Computed values

PBEsol ΔSCF on r2SCAN+rVV10 geometries predicts that an F atom (bonded to 2 Hf of the surface) of reacted F2 (split into 2 × F (on Hf)) on non-crystalline HfO2 carrying 6.7 fluorine atoms per nm² of surface (adsorption density 0.84 nm⁻²) (remark: its lab check passed, but had no case like this; one small patch, and a learned potential made the glass; the surface is metastable, as it has a lower form; other products may be lower) has a F 1s binding energy (referenced to the vacuum level of the adsorbate-free surface, calibrated to one measured line) of 690.09 eV.